Simulation summary

formula; space group; system; functional; remark; result
reaction Ni(CH2CHCH2)(Cp)* → Ni(Cp)* + CH2CHCH2* on Ni/Si-terminated NiSi(111) precovered with 5.2 Cl per nm²; -; cell cross-section 1.16 nm^2; r2SCAN+rVV10//rev-vdW-DF2; "the same calculation in rev-vdW-DF2 missed its lab check on clean surfaces' barriers; the layer rearranges into a higher form than its reference, and a lower one may exist; the search may have missed a lower arrangement of the layer; it binds differently on the clean surface"; transition-state destabilisation relative to the clean surface, both energies referenced to the gas (positive = less stable) 1.91 eV
NH2/H-terminated GaN(10-10) (NH2 on every top Ga, H on every top N) with 8.1 HF nm⁻² adsorbed; -; reaction HF(g) → HF(surface, split or whole), 0.99 nm^2 surface supercell; RPBE//r2SCAN+rVV10; not checked against measurements; "cumulative average reaction energy up to this coverage, starting from zero -0.93 eV; mean differential reaction energy over the coverage step from 6.1 per nm² to this coverage -0.77 eV"
palladium at the coincidence boundary joining the (110) planes of molybdenum and body-centred cubic tantalum; -; one solute atom per 0.63 nm², with Ta strained 1.1% and 1.1% to fit a 9:8 surface-cell match at 19.5° rotation; DFT-r2SCAN; "not checked against measurements; an idealized interface, with no sites tried inside the Ta; an atom of the conductor has entered the other material"; solute free-surface segregation energy, Mo fracture surface vs bulk Mo substitutional site (negative if favourable) -2.42 eV
lone lead adatom on suspended monolayer 1H-MoSe2 with one oxygen dopant replacing an Se atom of the upper face; -; relaxed adsorption geometry, approach from above; r2SCAN+rVV10; -; "QTAIM charge of Pb 0.54 e; Hirshfeld moment on Pb 1.03 μB; net magnetic moment (spin) 2 μB; minimum Pb–O separation 2.34 Å"
Mg3CdTe4; P-43m; substitutional tin on the tellurium site, ordered alloy; r2SCAN+rVV10 with HSE06 band edges; "spin-orbit coupling matters here, and is left out; the host's gap may be too narrow"; "(+2/0) level relative to the valence band maximum 0.93 eV; (+2/0) level's depth below the conduction band minimum 1.82 eV; (0/-1) level relative to the valence band maximum 1.73 eV; (0/-1) level's depth below the conduction band minimum 1.03 eV"
hydroxylated m-HfO2(-111) with 2.3 terminal and 2.3 bridging OH groups per nm²; -; "band of the scissor of CH2 bonded to two C (mixed with the antisymmetric deformation of CH3 bonded to C; one mode per cell) at the reacting site after the step O-H* + Si(nPr)Cl3 → O-Si(nPr)Cl2* + HCl, supercell cross-section 1.3 nm²"; DFT-PBEsol; "such values missed their lab check in r2SCAN+rVV10; the product may have lower forms"; harmonic normal-mode frequency 1414 1/cm
pristine GaAs(110); -; F atom (bonded to Ga of the surface) of reacted ClF3 (split into Cl (on As), F (on As) and 2 × F (on Ga)), adsorbed at an areal density of 0.74/nm²; PBEsol ΔSCF on r2SCAN+rVV10 geometries; "its lab check passed, but had no case like this; other products may be lower"; F 1s binding energy (referenced to the vacuum level of the adsorbate-free surface, calibrated to one measured line) 688.78 eV
bismuth at the coincidence-lattice interface between the (110) face of Mo and the (0001) face of Ru; -; one solute atom per 1.05 nm², with Ru strained 3% and 0.9% to fit a 15:16 surface-cell match at 24.7° rotation; DFT-r2SCAN; "not checked against measurements; an idealized interface, with no sites tried inside the Ru"; FS segregation energy on the Ru side of the fracture (reference: substitutional solute in bulk Mo, negative = bound) -4.13 eV
HfZrO4; Pc; Mg on Hf's site next to a vacancy of O, on the O site with 2 Hf + 2 Zr neighbours at a mean 2.19 Å, net spin 1 μB at charge -1 and 0 μB at charge -2, in a metastable form at charge -1; DFT-HSE06; "the host also self-traps holes; such values missed their lab check"; spectral width of the emission at T = 0 K (h⁺ capture, initial q = -2) 0.49 eV
corundum (Al2O3); -; substitutional osmium on the aluminum site, charge-state-specific ground-state geometry; DFT-HSE06; "the supercell may bias an open shell's anisotropy; not checked against measurements"; "linear strain dependence of the formation energy under in-plane biaxial tension on (001), defect charge +1, Fermi level pinned at the valence band edge -98 meV/%; dE_f/dε for uniaxial stress ∥ [100] (ε > 0 in tension, q = +1, EF = E_VBM, min. over orientations) -43 meV/%; upper limit over orientations of the formation energy vs. tensile strain slope, uniaxial stress along [100], charge +1, Fermi energy at the valence band edge -18 meV/%"
reaction Rh(acac)(cod)* → Rh(acac)* + cod* on Rh(111) precovered with 1.3 acac per nm²; -; 1.57 nm² cell, acac: acetylacetonate, cod: 1,5-cyclooctadiene; harmonic transition-state theory on RPBE//rev-vdW-DF2; may be too fast, as any rise to the separated fragments isn't counted; log10 of the reactive uptake coefficient at 300 °C, excluding site blocking by the layer -37.6
amorphous ZrO2/amorphous Al2O3 heterostructure; -; "Zr atom (bonded to 6 O at 2.06 to 2.33 Å and 1 Al at 3.19 Å; 2.3 Å from the defect's centre; 0.6 Å into the amorphous ZrO2 from the interface) at an O vacancy (charge 0; 0.9 Å into the amorphous Al2O3 from the interface) in a stack"; PBEsol ΔSCF on HSE06 geometries; "atoms' shifts narrowly missed their lab check; one small model of the interface; includes a wider rearrangement of the stack"; "Zr 3d binding energy shift with respect to the same atom without the defect -0.60 eV; initial-state Zr 3d binding energy shift relative to the same atom in the defect-free structure -0.20 eV; final-state (screening) contribution to the Zr 3d binding energy shift relative to the same atom in the defect-free structure -0.40 eV"
glassy Nb2O5; -; one H2O molecule; PBE0-D3(BJ) on r2SCAN+rVV10 geometries; "not checked against measurements; a learned potential made the glass; for the intact gas, which may also react with the glass; in some cells one of the path's saddles is unconfirmed, so the barrier may be too low, or a lower path may be missing, or what the saddle joins is unconfirmed, or the barrier is only a lower bound for its path, or the energy may include a settling of the glass"; median permeation barrier over 5 cells (highest point on the lowest-barrier path through the glass, relative to the free gas) 0.23 eV
first intermediate in the cleavage of the Si–O bond of the SiO2 cluster model Si(OSiH3)(OH)2-OSiH3 by H3PO4 in aqueous solution; -; "6 further explicit waters, etchant at 1 mol/L, associative path; at this point: adduct"; B3LYP-D4/C-PCM; -; Si–O distance to the leaving group 1.679 Å
rearranged form of hydroxylated hexagonal La2O3(0001), with OH, after adsorbing 3.3 HCl per nm²; -; removal of one surface atom as LaCl3(g), 1.20 nm² cell; r2SCAN+rVV10; "not checked against measurements; a rebuilt layer, which a real surface needn't reach; an upper bound"; removal energy at the easiest site found, with any ligands taken from the surface 6.57 eV
non-crystalline Ga-Zn oxide of metal composition Ga:Zn = 5:1; -; "O atom (bonded to 2 Ga and 1 Zn; 2.89 Å from the defect) at an O vacancy holding two H (charge +2; as one H on metal and a hydroxyl; the missing O was bonded to 3 Ga; nearest metals Ga at 1.9 Å, Ga at 2.0 Å, Ga at 2.1 Å, Zn at 3.0 Å and Ga at 3.1 Å)"; HSE06 on r2SCAN geometries; "such values missed their lab check; a learned potential made the glass"; ¹⁷O quadrupolar coupling constant C_Q 6.47 MHz